* trigonal GaH2N [P3m1, trigonal]: r²SCAN principal EFG component V_zz at Ga -5.63 10²¹ V/m², η_Q(Ga) 0.00, NQR frequency ν_NQR of gallium-69 11.65 MHz, C_Q(⁶⁹Ga) 23.29 MHz
* monoclinic gallium bromide [P21/c, monoclinic]: r²SCAN principal EFG component V_zz at Ga -9.87 10²¹ V/m², η_Q(Ga) 0.69, NQR frequency ν_NQR of gallium-69 21.94 MHz, C_Q(⁶⁹Ga) 40.80 MHz